First-principles data

* alpha-PbO (P4/nmm), -1.5% biaxial strain in the (001) plane: r²SCAN+D3(BJ) energy relative to the unstrained cell 3.610 meV/atom, mean in-plane stress, positive in tension -1.990 GPa
* layered perovskite RuSr2O4 (I4/mmm), -2.4% biaxial strain in the (001) plane: SevenNet-l3i5 (machine-learned potential) energy relative to the unstrained cell 9.980 meV/atom, mean in-plane stress, positive in tension -5.257 GPa
* BaPb (Cmcm), -1.6% biaxial strain in the (001) plane: MACE-MPA-0 (machine-learned potential) energy relative to the unstrained cell 3.454 meV/atom, mean in-plane stress, positive in tension -0.828 GPa
* CoCu (C2/m), +3.38% shear strain between [001] and [010]: EAM (force field) energy relative to the unstrained cell 2.296 meV/atom, shear stress 1.887 GPa
* Ga2S2Te (I4_1md), -3.6% biaxial strain in the (001) plane: MACE-MPA-0+D3(BJ) (machine-learned potential) energy relative to the unstrained cell 15.47 meV/atom, mean in-plane stress, positive in tension -2.830 GPa
* Bi5SbSeTe8, sheet, +1.5% uniaxial strain along a shortest lattice vector: DFT (PBEsol) energy relative to the unstrained cell 1.205 meV/atom, uniaxial stress, positive in tension 0.800 N/m
* orthorhombic Ca2Si (Pnma), +5.4% shear strain between [100] and [010]: PBE+D3(BJ) energy relative to the unstrained cell 8.851 meV/atom, shear stress 1.946 GPa
* Ni4PdCo5 (P3m1), -2.25% biaxial strain in the (0001) plane: EAM (force field) energy relative to the unstrained cell 13.82 meV/atom, mean in-plane stress, positive in tension -9.056 GPa
* In3GaSe2S2 (P3m1), -2.4% biaxial strain in the (0001) plane: PBE+D3(BJ) energy relative to the unstrained cell 9.975 meV/atom, mean in-plane stress, positive in tension -2.428 GPa
* SnIn2Ag3 (P4/mmm), +0.75% uniaxial strain along [100]: MACE-MPA-0 (machine-learned potential) energy relative to the unstrained cell 0.084 meV/atom, uniaxial stress, positive in tension 0.164 GPa
* Zr4Hf4C3N5 (Cm), +5.4% shear strain between [100] and [010]: PET-MAD-S 1.6 (machine-learned potential) energy relative to the unstrained cell 21.03 meV/atom, shear stress 10.22 GPa
* ordered In0.5Ga0.5As (P3m1), -0.5% biaxial strain in the (0001) plane: PET-OMat-S (machine-learned potential) energy relative to the unstrained cell 0.491 meV/atom, mean in-plane stress, positive in tension -0.591 GPa